DFT results

Crystal & Space group & System & Functional & Result \\
\hline
Lu4Sc9Si2S11 & P-1 & (1-14) surface & r2SCAN meta-GGA & surface energy 0.7 J/m2 \\
CaAlZr$_{6}$N$_{8}$ & R3m & - & r2SCAN meta-GGA & width of the transparency window above the lowest plasmon 0.32 eV; photon-energy span of the hyperbolic band 0.26 eV; metric chroma (C*) 75; perceptual lightness L* 91; colour coordinate a* -7; CIE b* 74 \\
NaW$_{2}$N$_{3}$ & P6$_{3}$/mmc & - & r2SCAN meta-GGA & volume per atom 11 Å³ per atom \\
Zn$_{2}$Mo$_{5}$Te$_{12}$ & Fmm2 & - & r²SCAN+rVV10 & volume per atom 27 Å³ per atom \\
CuAgAsP$_{3}$ & P2$_{1}$ & temperature: 600, doping: 19 & r2SCAN meta-GGA & electron Fermi-surface complexity factor (carrier density 10¹⁹ cm⁻³, T = 600 K) 2.3; best-to-worst-axis S²σ ratio at 600 K, at the electron concentration that maximises the best-axis S²σ 1.8; hole Fermi-surface complexity factor (carrier density 10¹⁹ cm⁻³, T = 600 K) 6.3; ratio of the maximum p-type power factor along the best axis to the worst-axis power factor at the same carrier concentration and 600 K 2.7 \\
Sc$_{3}$Se$_{4}$ & Cmmm & - & r²SCAN+rVV10 & computed energy gap 0.0 eV \\
Al$_{4}$V$_{2}$O$_{11}$ & P321 & - & r²SCAN+D4 & shear modulus G 53 GPa; E-modulus 128 GPa \\
OsIr2Al2Ge5 & I4/mmm & - & r2SCAN meta-GGA & formation energy per atom -0.3 eV atom⁻¹ \\